Simulation summary

Task: estimate the r2SCAN result for SnAu4Sb3 (Pm-3m).
Answer: formation energy -0.04 eV atom⁻¹

Task: estimate the r2SCAN result for GaInMg (P-62m).
Answer: formation energy -0.07 eV atom⁻¹

Task: estimate the r²SCAN+rVV10 result for C19H14NOPS (P-1).
Answer: energy separation ΔE to the next valence band 0.00 eV

Q: What does r2SCAN give for Bi2LaO4At (P4/mmm)?
A: The valence-band hole effective mass within the ab plane is 0.38 m₀.

Task: estimate the r²SCAN+rVV10 result for CsTl2NbBr8 (P2/m).
Answer: volume 35.2 A^3/atom

Task: estimate the r²SCAN+rVV10 result for C16H16N2O4S (P21).
Answer: m_e* 6.00 m₀

Task: estimate the r2SCAN result for TcLi4H6 (C2/c).
Answer: hole effective mass m_h* at 12° from [100] 4.9 m₀, m_h* (∥ b) 9.6 m₀ and effective hole mass along a direction tilted 12° from the normal to the a–b plane 10 m₀

Q: What does r2SCAN give for NbTi6Sb (Amm2) (remark: metallic, and in good metals electrons carry most of the heat)?
A: The bulk-to-shear modulus ratio is 2.82, the longitudinal speed of sound is 5.34 km s⁻¹, the shear wave velocity is 2.62 km s⁻¹, the average elastic wave velocity v_m is 2.94 km s⁻¹, the Debye characteristic temperature is 336 K and the κ_ph,min is 0.87 W/(m·K).

Q: What does r²SCAN+rVV10 give for NaSbTe2 (R-3m)?
A: The abs(C_Q) for Sb is 22.6 MHz, the frequency of the uppermost Sb NQR line is 6.77 MHz, the zz component of the Te electric-field-gradient tensor in its principal axis system is -0.62 ×10²¹ V/m² and the Te quadrupolar asymmetry parameter η_Q is 0.00.

Task: estimate the r²SCAN+rVV10 result for K2TeCl6 (P21/c).
Answer: effective hole mass along a direction tilted 6° from the normal to the a–b plane 1.6 m₀, m_h* (∥ b) 5.0 m₀ and hole effective mass m_h* at 6° from [100] 5.7 m₀

Q: What does r²SCAN+rVV10 give for Al3Te4 (R-3m)?
A: The formation energy is -0.41 eV atom⁻¹.

Task: estimate the r2SCAN result for TlLaC2O6 (C2/c).
Answer: number of 6s electrons per thallium atom in filled states 1.9, occupied Tl 6s band center relative to the valence band maximum -2.38 eV, number of 6p electrons per thallium atom in filled states 0.4, occupied Tl 6p band center relative to the valence band maximum -2.97 eV, number of 5d electrons per lanthanum atom in filled states 1.1 and occupied La 5d band center relative to the valence band maximum -3.88 eV